DFT results

- Hf4Ir2Pd2Sn2SbAs (Pm): r2SCAN meta-GGA bulk modulus K 152 GPa
- Cu$_{2}$WO$_{4}$ (C2/c, no. 15): r2SCAN meta-GGA bulk modulus K 64 GPa
- Ti$_{3}$W$_{2}$Si$_{3}$O (P6$_{3}$/mcm, no. 193): r2SCAN meta-GGA bulk modulus K 222 GPa
- Zr$_{3}$Se$_{2}$ (I4/mmm, no. 139): r2SCAN+rVV10 bulk modulus K 71 GPa
- Sc12Co6Bi (Im-3): r2SCAN meta-GGA bulk modulus K 83 GPa
- LiZn$_{10}$GaGe$_{8}$Se$_{16}$S$_{12}$ (C2, no. 5): r2SCAN+rVV10 bulk modulus K 43 GPa
- ScHfRe$_{3}$Al (R3m, no. 160): r2SCAN meta-GGA bulk modulus K 213 GPa
- MgHf$_{2}$TiN$_{4}$ (P-6m2, no. 187): r2SCAN meta-GGA bulk modulus K 222 GPa
- Fe$_{2}$Ga (P-3m1, no. 164): r2SCAN meta-GGA bulk modulus K 159 GPa
- LiHfCu$_{4}$ (F-43m, no. 216): r2SCAN meta-GGA bulk modulus K 127 GPa
- Hg$_{10}$Zn$_{6}$BeTcO$_{18}$ (P1, no. 1): r2SCAN meta-GGA bulk modulus K 30 GPa
- Pt8Ge (P-31m): r2SCAN meta-GGA bulk modulus K 253 GPa
- CsRb$_{5}$BaBi$_{4}$Zr$_{4}$O$_{18}$ (P2/m, no. 10): r2SCAN meta-GGA bulk modulus K 55 GPa
- Sc$_{2}$ZrTe$_{4}$ (P2$_{1}$/m, no. 11): DFT (PBEsol) bulk modulus K 52 GPa
- Ca$_{4}$SiS$_{2}$ (Cmcm, no. 63): r2SCAN meta-GGA bulk modulus K 46 GPa
- MoZn4In7Sn4Sb15Br (P1): r2SCAN+rVV10 bulk modulus K 45 GPa